DFT results

MgRb3Cs3Cl8 (space group No. 166) was studied in r2SCAN+rVV10, where its me* (∥ ab) equals 0.54 m_e and its effective mass of electrons along the crystallographic c axis equals 0.58 m_e.
Within r2SCAN shifted to the HSE06 gap, PuCsO4 (space group No. 14) is found to have a refractive index in the long-wavelength limit of 2.04, an optical permittivity ε_opt of 4.17, a real part of the complex refractive index at 589 nm of 2.13, a birefringence Δn at long wavelengths of 0.065, a double refraction for 589 nm light of 0.092 and an Abbe number (νd) of 14.